DFT results

compound; symmetry; case; functional; remark; substitution energy [eV]
W (tungsten); Im3̄m; vanadium on a lattice site, 1 out of 32; PBEsol; -; -0.44
SnSi₂Ge₃; P3m1; Ga_Sn, 1 out of 4; LDA; doubtful: it includes the strain energy of another functional's geometry; -0.12
WMoO2S2; P-6m2; F substituting for S, 1 in 8; PET-MAD-S 1.6 (machine-learned potential); doubtful: it includes the strain energy of another functional's geometry; -1.42
MgInAlO₄; R3m; Pb_Al, 1 out of 4; LDA; doubtful: it includes the strain energy of another functional's geometry; 7.12
InGa₂N₃; P6₃mc; Zn_In, 1 out of 6; MACE-MPA-0 (machine-learned potential); -; -0.10
matlockite-type PbFBr; -; Cl_Br, 1 out of 8; MACE-MPA-0 (machine-learned potential); -; -0.30
AlB4N4P; R3m; Zn substituting for B (site 4 of 4), 1 in 16; PBE; -; 3.63
ordered Mg₀.₈Zn₀.₂O; R3̄m; Al_Zn, 1 out of 4; revPBE+D3(BJ); doubtful: it includes the strain energy of another functional's geometry; -0.89
HfSn₂SiO₈; Cmm2; Ge_Sn (site 1 of 2), 1 out of 8; PBE; doubtful: it includes the strain energy of another functional's geometry; 0.21
galaxite (manganese aluminate); -; Ag_Mn, 1 out of 8; r²SCAN+rVV10; -; 4.74
In₂GaAlN₄; P3m1; Sn_Al, 1 out of 4; SevenNet-0 (machine-learned potential); -; 2.55
Na₂Mg₂SbAs; Pmma; Se_Sb, 1 out of 4; PBEsol; -; -0.47
SiGe; P63mc; Al substituting for Si (site 2 of 2), 1 in 16; PBEsol; -; 0.54
TaMoN; P4/nmm; F_N, 1 out of 8; LDA; doubtful: it includes the strain energy of another functional's geometry; 1.94
GaAlO₃; R3c; Zn_Ga, 1 out of 8; MACE-MPA-0 (machine-learned potential); -; 2.24
Al₃B₂P₂As₃; R3m; C_P (next to 1 B), 1 out of 6; SevenNet-l3i5 (machine-learned potential); -; 1.04
Sb₂SeTe₂; R3m; Ge_Sb (next to 3 Se and 3 Te), 1 out of 14; PET-OMat-S+D3(BJ) (machine-learned potential); -; -0.02
InGaO3; Cm; As substituting for O (next to 2 Ga), 1 in 18; PBE; -; 4.33
CdIn₂Se₄ (cadmium indium selenide); P4̄2m; Cl_Se, 1 out of 16; MACE-MPA-0+D3(BJ) (machine-learned potential); -; -0.75
Fe (iron); I4/mmm; Ru_Fe, 1 out of 32; PBE; -; 0.26
ordered Ga₀.₆Al₀.₄As; Cm; Hg_Ga (site 2 of 2), 1 out of 9; PBE; doubtful; 1.52
SiC; I-4m2; Bi substituting for Si, under +0.5% of biaxial strain in the (001) plane, 1 in 16; WC; doubtful: it includes the strain energy of another functional's geometry; 5.65
CoAgAl; P3m1; Pb_Ag, 1 out of 9; MACE-MPA-0 (machine-learned potential); -; 0.16
HfTiSi3Ge; Cm; Mg substituting for Ti (site 1 of 2), 1 in 4; r2SCAN; -; 2.56
SnPt₃S₂Se₆; P3m1; Sb_Se (site 6 of 6), 1 out of 24; PBE+D3(BJ); -; 0.18
ordered In₀.₇₅Ga₀.₂₅As; R3m; Pb_Ga, 1 out of 4; PET-OMat-S (machine-learned potential); -; 0.87
ZrNb₃C₄; R3̄m; O_C (next to 6 Nb), 1 out of 16; PBE; doubtful: it includes the strain energy of another functional's geometry; -2.74
Bi4Sb2STe8; P-1; Mg substituting for Bi (next to 2 S and 4 Te), 1 in 8; rVV10; -; -0.89
Ga₇AsSb₆; Cm; S_Sb (site 3 of 6), 1 out of 18; PET-OMat-S (machine-learned potential); -; -0.31
In₃Ga₃PAs₅; R3; Pb_In (site 3 of 3), 1 out of 12; PBEsol; doubtful; 1.17
AgCuGa2Se4; I-4; Cd substituting for Ag, 1 in 4; MACE-MPA-0 (machine-learned potential); -; -0.43
Fe₂Ni; I4/mmm; Mo_Fe, -2% (001) epitaxial strain, dopant fraction 1/18; PET-OMat-S (machine-learned potential); -; 0.41